First-principles data

bare Si(100), with buckled dimers (p(2×2)) versus amorphous Si3N4 with 4.3 NH2 and 4.3 NH per nm², initial uptake of Ge2H6 with no inhibitor, precursor partial pressure 10 Pa by transition-state theory on HSE06-D3(BJ)//r²SCAN+rVV10 (no better than guessing on published processes) (remark: r2SCAN+rVV10 missed its lab check on sticking probabilities; first steps on ideal surfaces, not a film's selectivity; one patch of a glass that a learned potential made; the limits are for a further step that takes 1 s or no time; the slab has a lower form; this approach missed its lab check on selectivity) → lower-limit uptake-rate ratio of bare silicon to Si3N4 at 400 °C (log10 scale) 4.6, lower-limit uptake-rate ratio of bare silicon to Si3N4 at 500 °C (log10 scale) 4.3, lower-limit uptake-rate ratio of bare silicon to Si3N4 at 600 °C (log10 scale) 3.2, upper limit of the log10 uptake rate ratio, bare Si vs. Si3N4, at 400 °C 10.1, upper limit of the log10 uptake rate ratio, bare Si vs. Si3N4, at 500 °C 9.2, upper limit of the log10 uptake rate ratio, bare Si vs. Si3N4, at 600 °C 7.6